Computed values

Formula & Space group & System & Method & Remark & Result \\
\hline
wurtzite AlN & P63mc & Mn on Al's site, net spin 4 μB at charge 0 and 5 μB at charge -1 & HISS & such values missed their lab check & vertical emission energy for radiative electron capture at charge state 0 3.17 eV; vertical defect-to-conduction-band transition energy, initial charge -1 5.01 eV; vertical emission energy for radiative hole capture at charge state -1 1.61 eV; Franck-Condon photoionization energy for hole release from charge 0 3.45 eV \\
diamond (C) & - & Ir on a lattice site (IrC), spin-polarized, total moment 1 μB at charge state 0 and 0 μB at charge state -1 & r²SCAN & such energies were too low in their lab check & vertical emission energy for radiative electron capture at charge state 0 0.27 eV; vertical defect-to-conduction-band transition energy, initial charge -1 0.72 eV; vertical emission energy for radiative hole capture at charge state -1 3.64 eV; Franck-Condon photoionization energy for hole release from charge 0 4.09 eV \\
zinc-blende GaP & F-43m & vacancy of P, net spin 0 μB at charge +1 and 1 μB at charge 0 & HISS & one charge is never the lowest (negative U); such values missed their lab check & vertical emission energy for radiative electron capture at charge state +1 0.52 eV; vertical defect-to-conduction-band transition energy, initial charge 0 1.40 eV; vertical emission energy for radiative hole capture at charge state 0 1.14 eV; Franck-Condon photoionization energy for hole release from charge +1 2.02 eV \\
wurtzite GaN & P63mc & Li on Ga's site next to Mg on Ga's site, net spin 1 μB at charge 0 and 2 μB at charge -1, in a metastable form at charge 0 & HISS & may be a broken-symmetry spin state; such values missed their lab check & vertical emission energy for radiative electron capture at charge state 0 2.40 eV; Franck-Condon photoionization energy for hole release from charge 0 1.66 eV \\